{"formula": "V6Cr5In", "sg": "Immm", "case": "fixed V6Cr5Al cell", "xc": "HSE06", "remark": "doubtful: the average over energy may be far from the value at the Fermi level itself, and can even change the other way", "electronic density of states near the Fermi level (within about 0.4 eV) [states/eV per atom]": 0.585}